## Co2Cu in P-3m1
MACE-MPA-0 (machine-learned potential) results
formation energy per atom: 0.07 eV atom⁻¹